DFT results

An N atom (bonded to 2 H and N, and to Al of the surface; donating an H bond to N; one of 2 alike) of intact adsorbed N2H4 on pristine AlN (10-10) facet (θ = 1.08 nm⁻²) was studied in HSE06 ΔSCF on r2SCAN+rVV10 geometries (remark: not checked against measurements), where its N 1s core-level shift (CLS) from the line of N with bonds to 2 H and to N in gas-phase N2H4 equals 0.64 eV.

An N atom (in C8H24N4Ta; bonded to 2 C and Ta; N-C 1.45 to 1.46 Å, N-Ta 1.96 Å; one of 2 alike) of the adsorbed product of the step Ta(NMe2)5 → Ta(NMe2)4* + NMe2* on bare Ge(100) in the p(2×2) buckled-dimer reconstruction (θ = 0.78 nm⁻²) was studied in PBEsol ΔSCF on r2SCAN+rVV10 geometries (remark: not checked against measurements; the product may have lower forms), where its nitrogen 1s core-level binding-energy shift relative to N bonded to 2 C and Ta in gaseous Ta[N(CH3)2]5, mean of 5 atoms of this kind equals 0.43 eV.